1. zincblende silicon carbide, Mo_{Si}, charge state +2: r²SCAN + T-matrix (remark: not checked against measurements; the defect's scattering is probably a little low; a charged defect's resonance can depend on the cell's size) lowest phonon scattering resonance frequency (sharp or broad) from phase-shift analysis 5.7 THz